Calculated properties

(101)-oriented alpha-cristobalite SiO2 with 4.9 Q3 Si-OH surface sites per nm², band of the antisymmetric Si-C stretch of CH3 bonded to Si (mixed with the motion of the slab's own bonds; rock of CH3 bonded to Si; 2 modes per cell) at the reacting site before the step O-SiMe3* + MoO2Cl2 → O-MoO2Cl* + SiMe3Cl (earlier: SiMe3(NMe2) binds at O-H and loses NMe2 as HNMe2), 1.6 nm² cell by DFT (PBEsol) (remark: such values missed their lab check in r2SCAN+rVV10; less sure, as it couples to atoms that were held) => harmonic wavenumber (intensity-weighted mean) 671 cm-1